First-principles data

Ca4Mg3CoS8 (Fmm2) / PET-OMat-S (machine-learned potential) / highest zone-centre vibration of the computed cell 448.9 cm⁻¹ / energy of mixing from CaMgS2 and CaCoS2 in the Pmmn structure 30.58 meV/atom
CsCeCdSe3 (Cmcm) / DFT-PBEsol / largest spin moment on one atom 0.969 μB